Calculated properties

[HSE06, as a correction to r²SCAN+rVV10] ZnSeO4 (zinc selenate) (Pnma), (011) surface: HSE06 ionization potential = 9.67 eV, HSE06 electron affinity of the most stable surface = 5.15 eV
[r2SCAN] C54 titanium digermanide(131) slab: fluorine adsorption energy calculated with the r²SCAN functional = -1.99 eV
[r2SCAN] Ti2Ge (P63/mmc): E_form = -0.61 eV per atom
[r2SCAN] LiMgHf2B5 (P-3m1): ρ_calc = 6.93 g/cm³, energy relative to the most stable decomposition products = 10 meV atom⁻¹, cohesive energy Ec = 5.97 eV per atom, DOS at the Fermi level = 0.12 per eV per atom
[r2SCAN] Fe5As4 (I4/m): ρ_calc = 7.29 g/cm³, cohesive energy Ec = 3.96 eV per atom, DOS at the Fermi level = 0.379 per eV per atom
[r2SCAN] Ba3SrAl8 (R3m): E_form = -0.24 eV per atom
[HSE06] Sc2ZrO5 (C2/c): computed bandgap energy = 5.55 eV
[HSE06] Na15Mg4Al7Sn4O30 (C2): computed smallest direct band-gap energy Eg,dir = 4.92 eV, computed E_gap with SO coupling = 4.91 eV